Simulation summary

strontium thioaluminate [Cccm, orthorhombic]
functional: DFT (r2SCAN)
V/N: 23.7 Å3/atom

Hf2CN [P4/nmm]
functional: DFT (r2SCAN)
V/N: 12.1 Å3/atom

Hf2Ta2Se2TeS5 [Cm]
functional: rVV10
V/N: 23.3 Å3/atom

LaSc3H4I8 [Imm2]
functional: HSE06+D3
V/N: 25.7 Å3/atom

Ti₅GaSb₂ [I4/mcm, tetragonal]
functional: DFT (PBEsol)
V/N: 17.2 Å3/atom

Zr₄CoPt [P4/mcc, tetragonal]
functional: DFT (r2SCAN)
V/N: 19.3 Å3/atom

Ti₅In₂Bi [I4/mmm, tetragonal]
functional: DFT (r2SCAN)
V/N: 18.8 Å3/atom

Ti₂TaMoC₃ [P1̄, triclinic]
functional: DFT (r2SCAN)
V/N: 11.8 Å3/atom

Sc₂InN [Cmcm, orthorhombic]
functional: PET-OMAD-S (machine-learned potential)
V/N: 16.4 Å3/atom

Ba₂Pd₂LiAgZn₂ [Pm, monoclinic]
functional: AM05
V/N: 23.9 Å3/atom

Ge₃As₂Sb [C2/m, monoclinic]
functional: rev-vdW-DF2
V/N: 25.1 Å3/atom

Hf₂FePtSb₂ [I4̄2d, tetragonal]
functional: hybrid DFT (HSE06)
V/N: 19.7 Å3/atom